Au4Bi3Ga3 (P3m1) (ε_biax = -1% in the (0001) plane) was studied in PBEsol, where its computed band gap equals 0.00 eV.

HgLi2SSe3Si (Cm) was studied in HSE06, where its onset of strong absorption (10 per μm) equals 3.017 eV, its reflectance at 589 nm equals 18.72 %, its refractive index at 589 nm equals 2.526, its extinction coefficient at 589 nm equals 0.000, its refractive index at 193 nm equals 2.420 and its extinction coefficient at 193 nm equals 1.227.

Within DSH, CO2 (P42/mnm) is found to have a computed band gap of 12.00 eV.

Within PBEsol, paraelectric barium monoaluminate (ε_biax = -1.2% in the (0001) plane) (remark: doubtful) is found to have a hole mass (harmonic mean over directions) of 2.217 m_e.

Within r2SCAN+SOC, FePt3 (I4/mmm) (ε_biax = -1.5% in the (001) plane) is found to have a computed band gap of 0.00 eV.

LiNaO2Zn (P3m1) was studied in HSE06, where its mean electron effective mass equals 0.33 electron masses.

Within r2SCAN, AgIn5 (Cmmm) (ε_biax = -1.6% in the (100) plane) is found to have a volume of 24.0 Å³ per atom.

Se7Te3Ti2V3 (P3m1) (cell parameters taken from Hf3Ti2Se7Te3) was studied in r2SCAN+rVV10, where its density of states within about 0.4 eV of the Fermi level equals 0.589 states/eV per atom, its spin polarisation near the Fermi level equals 57.02 % and its largest spin moment on one atom equals 1.629 μB.

Within PBEsol, CoNi2Ru (Imm2) (uniaxially strained by +0.75% along [001]) is found to have a longest distance from Co to its first shell of neighbours of 2.558 Å and a mean transverse strain of -0.199 %.

Within HSE06, AlCa2CrF10 (P-1) (at 6 GPa) is found to have a volume of 12.2 Å³ per atom.

Ag2B2SSe3 (P1) (P1 atomic arrangement with 42% mixed pairs) was studied in LDA (remark: doubtful: it includes the strain energy of another functional's geometry), where its energy relative to the C2 order with 50% unlike pairs equals 2.557 meV/atom.

Within HSE06, Ga4HgInS8 (P-42m) is found to have a computed band gap of 0.00 eV.